Simulation summary

Sr6GaN5 in P63/mcm, Ba substituting for Sr, 1 in 12 by HSE06@PBE → calculated energy of the lowest unoccupied state relative to the highest occupied state 1.198 eV
HfC in P63/mmc, (0001) surface, 11.6 Å film by DFT-r2SCAN → VBM depth below vacuum 4.04 eV
magnesium in Fm3̄m, No. 225, (3 1 1) face, 6.8 Å thick layer by DFT-PBEsol → workfunction 3.55 eV [measured: Mg (phase not stated): work function = 3.66 eV (polycrystal, not well substantiated, photoelectric)]
TiHfN₂ in Pmmn, No. 59, neutral Ti-site vacancy (V_Ti), 32-atom host supercell by PW91 → DOS within ~0.4 eV of EF 0.356 states/eV per atom
boron nitride, two-dimensional structure by RPBE → VBM depth below vacuum 5.77 eV
Zr₂Hf₂C₃ in R3m, No. 160 by DFT-PBEsol → lattice parameter along the a axis 3.288 Å, c 31.96 Å
Al₅P₂As₃ in I4̄m2, No. 119 by DFT-PBEsol → S-wave velocity of the polycrystalline material 3.617 km/s, ΘD (elastic) 428.4 K
NbTi₂HfN₄ in P3m1, No. 156, neutral Hf-site vacancy (V_Hf), 32-atom host supercell by DFT-PBE → avg. 1NN radial relaxation around the defect (+ outward, − inward) 0.057 Å, maximum host-atom displacement 0.062 Å